Q: What does DFT-r2SCAN give for Y6RuZn5 in Cmmm?
A: The states at the Fermi level per eV per atom of its element (Y 4d) is 0.78, the states at the Fermi level per eV per atom of its element (Ru 4d) is 0.25 and the states at the Fermi level per eV per atom of its element (Zn 3d) is 0.013.

Task: estimate the DFT-r2SCAN result for LaY2Pt in Cmcm.
Answer: states at the Fermi level per eV per atom of its element (La 5d) 0.98, states at the Fermi level per eV per atom of its element (La 4f) 0.094, states at the Fermi level per eV per atom of its element (Y 4d) 0.89 and states at the Fermi level per eV per atom of its element (Pt 5d) 0.13

Q: What does r²SCAN+U give for Ce3UO8 in R-3m?
A: The states at the Fermi level per eV per atom of its element (Ce 5d) is 0.015, the states at the Fermi level per eV per atom of its element (Ce 4f) is 1.66, the states at the Fermi level per eV per atom of its element (U 6d) is 0.008, the states at the Fermi level per eV per atom of its element (U 5f) is 0.097 and the states at the Fermi level per eV per atom of its element (O 2p) is 0.015.

Task: estimate the r²SCAN+U result for RbPuIrO6 in C2/m.
Answer: states at the Fermi level per eV per atom of its element (Pu 6d) 0.012, states at the Fermi level per eV per atom of its element (Pu 5f) 0.15, states at the Fermi level per eV per atom of its element (Ir 5d) 0.38 and states at the Fermi level per eV per atom of its element (O 2p) 0.084

Task: estimate the r²SCAN+rVV10 result for NbS2 in P63mc.
Answer: states at the Fermi level per eV per atom of its element (Nb 4d) 1.11 and states at the Fermi level per eV per atom of its element (S 3p) 0.14

Task: estimate the DFT-r2SCAN result for ZrIr in P21/m.
Answer: states at the Fermi level per eV per atom of its element (Zr 4d) 0.60 and states at the Fermi level per eV per atom of its element (Ir 5d) 0.23

Task: estimate the DFT-r2SCAN result for Zr6Ir2N in P21/c.
Answer: states at the Fermi level per eV per atom of its element (Zr 4d) 0.77, states at the Fermi level per eV per atom of its element (Ir 5d) 0.33 and states at the Fermi level per eV per atom of its element (N 2p) 0.056

Q: What does DFT-r2SCAN give for Y3Pd3In2Sn in Amm2?
A: The states at the Fermi level per eV per atom of its element (Y 4d) is 0.73, the states at the Fermi level per eV per atom of its element (Pd 4d) is 0.13, the states at the Fermi level per eV per atom of its element (In 5s) is 0.027, the states at the Fermi level per eV per atom of its element (In 5p) is 0.54, the states at the Fermi level per eV per atom of its element (Sn 5s) is 0.022 and the states at the Fermi level per eV per atom of its element (Sn 5p) is 0.34.

Task: estimate the DFT-r2SCAN result for ordered Sr0.25Ca0.75Mg2 in R3m.
Answer: states at the Fermi level per eV per atom of its element (Sr 4d) 1.15 and states at the Fermi level per eV per atom of its element (Ca 3d) 0.81

Task: estimate the DFT-r2SCAN result for HfRu5Al4 in P4/mmm.
Answer: states at the Fermi level per eV per atom of its element (Hf 5d) 0.26, states at the Fermi level per eV per atom of its element (Ru 4d) 1.10 and states at the Fermi level per eV per atom of its element (Al 3p) 0.19

Q: What does DFT-r2SCAN give for LaIr3Sn2 in P6/mmm?
A: The states at the Fermi level per eV per atom of its element (La 5d) is 0.46, the states at the Fermi level per eV per atom of its element (La 4f) is 0.060, the states at the Fermi level per eV per atom of its element (Ir 5d) is 0.42, the states at the Fermi level per eV per atom of its element (Sn 5s) is 0.060 and the states at the Fermi level per eV per atom of its element (Sn 5p) is 0.27.

Task: estimate the DFT-r2SCAN result for Ti2NiIrCu2Al2 in P-4m2.
Answer: states at the Fermi level per eV per atom of its element (Ti 3d) 1.26, states at the Fermi level per eV per atom of its element (Ni 3d) 0.38, states at the Fermi level per eV per atom of its element (Ir 5d) 0.51, states at the Fermi level per eV per atom of its element (Cu 3d) 0.27 and states at the Fermi level per eV per atom of its element (Al 3p) 0.38

Task: estimate the DFT-r2SCAN result for Y12Ni5Bi in Immm.
Answer: states at the Fermi level per eV per atom of its element (Y 4d) 0.86, states at the Fermi level per eV per atom of its element (Ni 3d) 0.37, states at the Fermi level per eV per atom of its element (Bi 6s) 0.036 and states at the Fermi level per eV per atom of its element (Bi 6p) 0.24

Q: What does DFT-r2SCAN give for ScNbNi6 in Pmm2?
A: The states at the Fermi level per eV per atom of its element (Sc 3d) is 0.33, the states at the Fermi level per eV per atom of its element (Nb 4d) is 0.52 and the states at the Fermi level per eV per atom of its element (Ni 3d) is 0.37.

Task: estimate the DFT-r2SCAN result for Sr2La3Sn4 in P21/c.
Answer: states at the Fermi level per eV per atom of its element (Sr 4d) 0.20, states at the Fermi level per eV per atom of its element (La 5d) 0.58, states at the Fermi level per eV per atom of its element (La 4f) 0.043, states at the Fermi level per eV per atom of its element (Sn 5s) 0.011 and states at the Fermi level per eV per atom of its element (Sn 5p) 0.15

Task: estimate the DFT-r2SCAN result for Au2ZrSn in I4/mmm.
Answer: states at the Fermi level per eV per atom of its element (Au 5d) 0.082, states at the Fermi level per eV per atom of its element (Zr 4d) 0.86, states at the Fermi level per eV per atom of its element (Sn 5s) 0.055 and states at the Fermi level per eV per atom of its element (Sn 5p) 0.20